DFT results

Ga2ScYN4 (R3m), at the lattice parameters of YScIn2N4
functional: DFT-r2SCAN
remark: doubtful: a control may not isolate what it is meant to, or may not be quite as described
electron effective mass: 0.35 m_e

IrSbP (P21/c)
functional: DFT-PBEsol
electron effective mass: 0.48 m_e

C2H6N10O2 (P-1), +1% biaxial strain in the (001) plane
functional: r2SCAN+D4
remark: doubtful
electron effective mass: 5.31 m_e

Lu2CCl2 (P-3m1), on the lattice of Sc2CCl2
functional: HISS
electron effective mass: 0.39 m_e

PbCdRb2 (Cmcm)
functional: DFT-r2SCAN
remark: doubtful: the gap is so narrow that the bands may be inverted
electron effective mass: 0.65 m_e

RhBaO6Br (P312)
functional: DFT (LDA)
electron effective mass: 2.18 m_e

HgZn2S2Te (I-4m2)
functional: optB86b-vdW
electron effective mass: 0.05 m_e

PbSnCaSrTe4 (P2/m), uniaxial strain ∥ [010]: +3%, transverse dimensions constant
functional: MVS
electron effective mass: 0.28 m_e

ordered Cd0.25Mg0.5Zn0.25Te (Pmm2)
functional: DFT-PBEsol
electron effective mass: 0.12 m_e

CoAuNa2O4 (Pm), (100)-plane biaxial strain: -2%
functional: DFT-PBEsol
remark: doubtful
electron effective mass: 9.17 m_e

HgZn3S4 (P3m1), -1% biaxial strain in the (0001) plane
functional: DFT-PBEsol
electron effective mass: 0.13 m_e

ordered Sc0.5Al0.5N (Pca21)
functional: GLLB-SC
electron effective mass: 0.79 m_e

C8H6Cl4 (P-1), at the lattice parameters of C8H6Br4
functional: HSE06+D3(BJ)
remark: doubtful
electron effective mass: 2.86 m_e

C10H4N2S2 (P-1), at p = 2 GPa
functional: rVV10
electron effective mass: 1.76 m_e

Ti2ZrBa3O9 (Pmm2), +3% biaxial strain in (010), no Poisson relaxation
functional: DFT-PBEsol
electron effective mass: 0.77 m_e

Ta2Sr2O7 (Cmc21), uniaxial strain ∥ [010]: -0.75%
functional: DFT-PBEsol
electron effective mass: 0.69 m_e